N2Sb3Sr9 [P-3m1, no. 164]
functional: r2SCAN+rVV10
mean Sr Bader volume: 21.9 Å^3
mean Sb Bader volume: 58.7 Å^3
mean N Bader volume: 19.9 Å^3

Hf2PdPt3 [P4mm, no. 99]
functional: r2SCAN
mean Hf Bader volume: 12.1 Å^3
mean Pd Bader volume: 17.8 Å^3
mean Pt Bader volume: 20.2 Å^3

InLaSr2 [P4mm, no. 99]
functional: r2SCAN
mean Sr Bader volume: 35.4 Å^3
mean La Bader volume: 46.6 Å^3
mean In Bader volume: 50.2 Å^3

Co2In9K [P6/mmm, no. 191]
functional: r2SCAN
mean K Bader volume: 22.9 Å^3
mean Co Bader volume: 15.4 Å^3
mean In Bader volume: 25.2 Å^3

F11Kr3Sb [P-1, no. 2]
functional: r2SCAN+rVV10
mean Sb Bader volume: 8.1 Å^3
mean Kr Bader volume: 22.8 Å^3
mean F Bader volume: 15.1 Å^3

CaFrH3 [Pm-3m, no. 221]
functional: r2SCAN
mean Fr Bader volume: 39.9 Å^3
mean Ca Bader volume: 14.8 Å^3
mean H Bader volume: 15.2 Å^3

AgCa3P [Pnma, no. 62]
functional: r2SCAN+rVV10
mean Ca Bader volume: 16.1 Å^3
mean Ag Bader volume: 47.0 Å^3
mean P Bader volume: 41.6 Å^3

Br6CdPuRb [P-31c, no. 163]
functional: r2SCAN+U
mean Rb Bader volume: 30.6 Å^3
mean Cd Bader volume: 17.2 Å^3
mean Pu Bader volume: 21.7 Å^3
mean Br Bader volume: 42.3 Å^3

CuMn3S8Sn2 [R3m, no. 160]
functional: r2SCAN
mean Cu Bader volume: 14.3 Å^3
mean Mn Bader volume: 10.8 Å^3
mean Sn Bader volume: 17.2 Å^3
mean S Bader volume: 25.1 Å^3

CsBrCl [I4/mmm]
functional: r2SCAN+rVV10
mean Cs Bader volume: 38.3 Å^3
mean Br Bader volume: 38.6 Å^3
mean Cl Bader volume: 34.8 Å^3

C16H12AgClN2O4S [P-1, no. 2]
functional: r2SCAN+rVV10
mean Ag Bader volume: 21.4 Å^3
mean C Bader volume: 10.2 Å^3
mean O Bader volume: 16.6 Å^3
mean N Bader volume: 20.1 Å^3
mean H Bader volume: 6.0 Å^3
mean S Bader volume: 22.2 Å^3

Au6Ca5Si4 [Cm, no. 8]
functional: r2SCAN
mean Ca Bader volume: 13.2 Å^3
mean Au Bader volume: 27.3 Å^3
mean Si Bader volume: 19.5 Å^3

Hf6In5Sb [Cmmm]
functional: r2SCAN
mean Hf Bader volume: 18.4 Å^3
mean In Bader volume: 23.9 Å^3
mean Sb Bader volume: 27.6 Å^3

AsBrCl6Cu [P1, no. 1]
functional: r2SCAN+U+rVV10
mean Cu Bader volume: 12.4 Å^3
mean As Bader volume: 17.3 Å^3
mean Br Bader volume: 31.9 Å^3
mean Cl Bader volume: 29.8 Å^3

AgAl2Br8Cs [P-3, no. 147]
functional: r2SCAN+rVV10
mean Cs Bader volume: 38.9 Å^3
mean Ag Bader volume: 20.1 Å^3
mean Al Bader volume: 5.4 Å^3
mean Br Bader volume: 38.4 Å^3

Ge4PrRh6 [P-6m2, no. 187]
functional: r2SCAN
mean Pr Bader volume: 18.7 Å^3
mean Rh Bader volume: 16.7 Å^3
mean Ge Bader volume: 13.4 Å^3

AsMgPd14 [Amm2, no. 38]
functional: r2SCAN
mean Mg Bader volume: 5.2 Å^3
mean Pd Bader volume: 15.7 Å^3
mean As Bader volume: 15.5 Å^3

Ga4Sc3Y2 [P21/c, no. 14]
functional: r2SCAN
mean Y Bader volume: 17.6 Å^3
mean Sc Bader volume: 12.8 Å^3
mean Ga Bader volume: 30.9 Å^3

P3Ru4Y [P4/mmm, no. 123]
functional: r2SCAN
mean Y Bader volume: 14.1 Å^3
mean Ru Bader volume: 15.8 Å^3
mean P Bader volume: 14.3 Å^3

AlCTi2 [R3m, no. 160]
functional: r2SCAN
mean Ti Bader volume: 10.2 Å^3
mean Al Bader volume: 22.2 Å^3
mean C Bader volume: 12.9 Å^3

Fe5Ni4 [I4/mmm, no. 139]
functional: r2SCAN
mean Fe Bader volume: 11.1 Å^3
mean Ni Bader volume: 11.6 Å^3

HfTiRuRh [F-43m]
functional: r2SCAN
mean Hf Bader volume: 12.6 Å^3
mean Ti Bader volume: 9.8 Å^3
mean Ru Bader volume: 20.7 Å^3
mean Rh Bader volume: 20.1 Å^3

AgCuTi [P4/nmm, no. 129]
functional: r2SCAN
mean Ti Bader volume: 12.7 Å^3
mean Cu Bader volume: 15.3 Å^3
mean Ag Bader volume: 17.2 Å^3

Cu2O4Zn [I41/a, no. 88]
functional: r2SCAN
mean Cu Bader volume: 8.4 Å^3
mean Zn Bader volume: 8.9 Å^3
mean O Bader volume: 10.5 Å^3